Computed values

Calculations on orthorhombic Sn2PbSrO6 (No. 25) with PBEsol yield a formation energy of -1.9 eV per atom. Calculations on Cs2Al2Br3Cl3 (Fmm2) with PBEsol yield a density of 3.657 g/cc, an average distance from each atom to its closest neighbor of 2.716 Å, an a-axis length of 10.35 Å, a b-axis lattice constant of 10.89 Å, a cell length c of 10.73 Å and an average distance from the Al site to its 6 nearest neighbors of 2.665 Å. With LDA, we obtain for monoclinic VZrS2Se2 (No. 6) (under uniaxial strain of +1% in the [001] direction) a magnetic moment per atom of 0.1 μB/atom. Calculations on GaAl2 (I4/mmm) (at 2.5 GPa) with PBEsol yield a lowest optical-branch frequency at the BZ center (negative for an imaginary mode) of 95.49 cm⁻¹. Calculations on trigonal CdCrSTe (No. 156) with PBE yield an electronic density of states near the Fermi level (within about 0.2 eV) of 0.556 states/eV per atom, an average band velocity magnitude at E_F of 3.456 10⁵ m/s, a spin polarization near the Fermi level of 0.59 % and a largest atomic spin magnetic moment of 2.980 μ_B. Calculations on tetragonal NiPtFeW (No. 99) with LAK (remark: doubtful: it includes the strain energy of another functional's geometry) yield a formation energy of -0.1 eV per atom. Calculations on cubic perovskite HfSrO3 with r2SCAN yield a theoretical energy gap of 4.3 eV. In experiments on HfSrO3 (Pm-3m), the band gap is 6.1 eV (cubic perovskite). With PBE+D3(BJ), we obtain for rhombohedral Sb2Se2Te (No. 166) (+3% biaxial strain parallel to (0001), zero out-of-plane strain) (remark: doubtful: the gap is so narrow that the bands may be inverted) an electron band mass of 0.12 m_e. Calculations on As2InB3N6 (P3m1) (at 8 GPa) with PBE+D3(BJ) yield a mean atomic volume of 11 Å^3/atom. Calculations on orthorhombic ordered Cd0.25Zn0.75S (No. 38) with PBE yield an electron band mass of 0.15 m_e. Calculations on rhombohedral BiSbSeTe2 (No. 160) (at 1.5 GPa) with PBE+D3(BJ) yield a lowest optical-branch frequency at the BZ center (negative for an imaginary mode) of 48.66 cm⁻¹. Calculations on monoclinic ordered Cd0.75Zn0.25Se (No. 6) (under uniaxial strain of +0.8% in the [100] direction) with r2SCAN yield an a-axis length of 7.020 Å, a b-axis lattice constant of 4.228 Å, a cell length c of 7.372 Å, a density of 5.453 g/cc, an average distance from each atom to its closest neighbor of 2.561 Å and a shortest Zn–neighbor distance in the first coordination shell of 2.470 Å. Calculations on triclinic YGeVO5 (No. 2) with PBE+U yield a largest atomic spin magnetic moment of 1.910 μ_B. Calculations on tetragonal AlSc2N3 (No. 139) with PBE yield a B_0 of 202 GPa. With LDA, we obtain for WSeTe (P-6m2) (+0.5% biaxial strain in the (0001) plane) a theoretical smallest direct gap of 0.591 eV. With PET-OMAD-S (machine-learned potential), we obtain for a sheet of HfTe2 a mean 2D Young's modulus of 43.29 N/m.